r²SCAN, from the Fermi surface run on Ni4 Ta1 (space group I4/m) finished: mean plasma energy ħω_p = 2.96 eV
r²SCAN, from the Fermi surface run on Au2 Cl5 Cs2 (space group I-42m) finished: mean plasma energy ħω_p = 2.39 eV
r²SCAN+rVV10, from the Fermi surface run on Pr2Rh3Ge (space group R-3m) finished: mean plasma energy ħω_p = 4.56 eV
r²SCAN, from the Fermi surface run on Cu1 K1 O3 (space group Pm-3m) finished: mean plasma energy ħω_p = 4.39 eV
PBEsol, from the Fermi surface run on Ti3In4 (space group P4/mbm) finished: mean plasma energy ħω_p = 1.96 eV
r²SCAN, from the Fermi surface run on B3 Se1 Ta2 (space group P-3m1) finished: mean plasma energy ħω_p = 3.89 eV
r²SCAN+rVV10, from the Fermi surface run on Ca1 N2 Pd2 Sr1 (space group Pmmm) finished: mean plasma energy ħω_p = 4.67 eV
r²SCAN, from the Fermi surface run on N1 Pt1 Sr2 (space group Cmcm) finished: mean plasma energy ħω_p = 2.48 eV